La3ScSi2 (Immm) / r2SCAN / d ln M/d ln V: 2.29 / bulk modulus: 53.5 GPa